| Crystal | Space group | System | Theory | Strain energy E_s [meV atom⁻¹] | Average in-plane stress (σ_xx + σ_yy)/2 (tensile > 0) [GPa] |
|---|---|---|---|---|---|
| NaPd3 | I4/mmm, tetragonal | +3% biaxial strain in the (001) plane | PET-OMat-S (machine-learned potential) | 7.895 | 2.402 |
| KLaSn2O6 | P4/mmm, tetragonal | +2% biaxial strain in the (110) plane | GGA-PBE | 9.087 | 5.269 |